Computed values

Task: estimate the RPBE//rev-vdW-DF2 result for the reaction Si(CH3)2(OC(CF3)(CHC(CF3)(O)))* → hfac* + Si(CH3)2* on Ru(0001) (hfac: hexafluoroacetylacetonate) (remark: not checked against measurements).
Answer: reaction energy with each species adsorbed separately -0.11 eV

Q: What does RPBE//r2SCAN+rVV10 give for the etch step *MoO2F + *F → MoO2F2(g) (the Mo is an adatom, and takes F from the terrace) on Mo(110) with 8.0×10¹⁴ F/cm² on its terrace (surface area of 1.12 nm² per cell) (remark: not checked against measurements)?
A: The ΔE_r for forming the separated products is 1.37 eV, the ΔE_r for forming the adsorbed products, before they desorb is 0.50 eV, the reaction energy of the product desorption step is 0.87 eV, the energy change to the adsorbed product in its lowest-energy binding mode found is 0.10 eV and the product desorption energy from the most stable adsorption geometry found is 1.27 eV.